crystal & case & functional & remark & adsorption energy before reaction (negative if bound) [eV] & overall reaction energy, from the separated reactants to the product [eV] \\
\hline
clean Si(001)-2×1 & reaction SiH4(g) → SiH3* + H* (dissociative adsorption) at the two atoms of one dimer (bare Si and bare Si), 2.36 nm² cell & rev-vdW-DF2//r2SCAN+rVV10 & not checked against measurements & -0.36 & -1.99 \\